Compound & Space group & Theory & Reflectance at 589 nm [%] & Refractive index at 589 nm & Extinction coefficient at 589 nm & Refractive index at 193 nm & Extinction coefficient at 193 nm \\
\hline
Ag5Al6 & Immm & r2SCAN & 74.68 & 2.023 & 4.777 & 0.810 & 1.496 \\